Computed values

Calculations on the initial uptake of tetraisopropoxohafnium after the inhibitor acetylacetone (enol) (100 Pa; a full layer wherever it stays) on pristine W(110) compared with an amorphous Si3N4 surface carrying 4.3 NH2 and 4.3 NH groups per nm² (precursor supplied at 10 Pa) with transition-state theory on optB88-vdW//r2SCAN+rVV10 (no better than guessing on published processes) (remark: r2SCAN+rVV10 missed its lab check on sticking probabilities; first steps on ideal surfaces, not a film's selectivity; one patch of a glass that a learned potential made; the limits are for a further step that takes 1 s or no time; the slab has a lower form; this approach missed its lab check on selectivity; uptake on W(110) may be too high) yield a lower bound on log10 of the ratio of uptake rates, W(110) to Si3N4, at 150 °C of -23.6 and an upper limit of log10 of the uptake rate on W(110) over that on Si3N4 at 150 °C of 33.9.